DFT results

- Ag3AuY2 in P4mm: HSE06 calculated VBM–CBM gap 0.00 eV
- Sn4Ag in Ccce: SOGGA (remark: doubtful: it relaxed to a cell whose proportions differ from the given one's by over 8%) average volume per atom 24.5 Å3/atom